Calculated properties

r2SCAN+rVV10 predicts that HfO<sub>2</sub>, polar orthorhombic phase (Pca21) (epitaxially strained to the (001) plane of the polar phase at +1% biaxial strain, in its own lowest-energy orientation) has an effective coordination number of Hf of 6.8, a mean bond length of Hf of 2.136 Å, an effective coordination number of O of 3.4 and a mean bond length of O of 2.135 Å.
r2SCAN+rVV10 predicts that monoclinic (P21/c) Hf0.5Zr0.5O2 (stress-free, one quasi-random Hf16Zr16O64 cell) has an effective coordination number of Hf of 6.7, a mean bond length of Hf of 2.129 Å, an effective coordination number of Zr of 6.7, a mean bond length of Zr of 2.140 Å, an effective coordination number of O of 3.4 and a mean bond length of O of 2.135 Å.
r2SCAN+rVV10 gives monoclinic (P21/c) Hf0.5Zr0.5O2 with uncompensated vacancies on 1.56% of the O sites (clamped to the polar phase's (001) plane at +2% biaxial strain, in its own lowest orientation, one quasi-random Hf16Zr16O63 cell) an effective coordination number of Hf of 6.7, a mean bond length of Hf of 2.126 Å, an effective coordination number of Zr of 6.4, a mean bond length of Zr of 2.134 Å, an effective coordination number of O of 3.4 and a mean bond length of O of 2.132 Å.
r2SCAN+rVV10 predicts that substoichiometric polar Pca2_1 Hf<sub>0.5</sub>Zr<sub>0.5</sub>O<sub>2</sub> with uncompensated oxygen vacancies occupying 4.69% of the O sublattice (zero stress, one Hf<sub>16</sub>Zr<sub>16</sub>O<sub>61</sub> special quasirandom structure (SQS)) has an effective coordination number of Hf of 6.7, a mean bond length of Hf of 2.131 Å, an effective coordination number of Zr of 6.2, a mean bond length of Zr of 2.138 Å, an effective coordination number of O of 3.4 and a mean bond length of O of 2.133 Å.
r2SCAN+rVV10 predicts that substoichiometric polar Pca2_1 HfO<sub>2</sub> with uncompensated oxygen vacancies occupying 1.56% of the O sublattice ((001) film under -2% biaxial epitaxial strain, Hf<sub>32</sub>O<sub>63</sub> cell) has an effective coordination number of Hf of 6.7, a mean bond length of Hf of 2.114 Å, an effective coordination number of O of 3.4 and a mean bond length of O of 2.112 Å.
r2SCAN+rVV10 gives SrHfO<sub>3</sub> (perovskite) with vacancy concentrations of 1/8 V_Hf and 2/8 V_O per formula unit (stress-free P1 structure, lowest-energy arrangement identified) (remark: not checked against measurements) an effective coordination number of Hf of 5.6, a largest displacement of Hf from its ideal site of 0.19 Å and a largest displacement of O from its ideal site of 0.56 Å.
r2SCAN+rVV10 gives a rutile TiO<sub>2</sub> supercell (8 formula units) with 1 Hf substituting for Ti ((110) layer biaxially strained by +2%, C2/m space group) (remark: not checked against measurements; for one orientation of the dopants; its symmetry isn't settled) an effective coordination number of Hf of 6, a largest displacement of Hf from its ideal site of 0.00 Å and a largest displacement of O from its ideal site of 0.11 Å.
r2SCAN+rVV10 gives tetragonal HfO<sub>2</sub> (P42/nmc) whose O sites are 1.56% vacant, uncompensated (Hf<sub>32</sub>O<sub>63</sub> supercell, zero stress) an effective coordination number of Hf of 6.5, a mean bond length of Hf of 2.139 Å, an effective coordination number of O of 3.3 and a mean bond length of O of 2.138 Å.